First-principles data

crystal, symmetry, functional, remark, E_form [eV per atom]
Zn3YMg2, P4/mmm, r2SCAN, -, -0.20
LiSr2NaCl6, R3, r2SCAN, -, -2.50
Ti3Mg2, R-3m, LDA, doubtful: it includes the strain energy of another functional's geometry, 0.30
AlIn4P3Sb2, Imm2, HSE06, -, -0.28
TiHf2Te6, C2/m, revTPSS, doubtful: it includes the strain energy of another functional's geometry, -0.80
Y2B3C, Imm2, LDA, -, -0.58
ZnCd5S4Se2, Pmm2, BEEF-vdW, -, -0.68
CdCu2GeSeSTe2, Cm, optPBE-vdW, -, -0.27
Mg2NaAlTe4, I-42m, PBEsol+D3(BJ), doubtful: it relaxed to a cell whose proportions differ from the given one's by over 8%, -0.63
YHf2Al6, P6/mmm, PBEsol, -, -0.39
PtZr6Sb2, P-62m, OFR2, -, -0.78
MgCu2SiS4, Pc, PBEsol, -, -0.74
InNaK2F6, I4/m, PBEsol, -, -2.74
Li3Na3H4At2, C222, PBEsol, -, -0.56
ScGd3C, Pm-3m, MACE-MPA-0 (machine-learned potential), -, -0.03
Al2BiAsTe4, P2/m, AM05, -, -0.04